Computed values

Task: estimate the BEEF-vdW result for a Nb atom occupying a Ti lattice site (site 1 of 5) in Ta3Ti5N4 (P4mm) (substitution level 1/20).
Answer: substitution energy E_sub 0.28 eV

Q: What does r2SCAN+D3(BJ) give for a vanadium atom occupying a Nb lattice site (site 2 of 2) in ordered NbWS2.5Te1.5 (P3m1) (substitution level 1/6)?
A: The N(E) within ~0.4 eV of EF is 0.269 states/eV per atom and the maximum site-projected spin moment is 1.439 μ_B.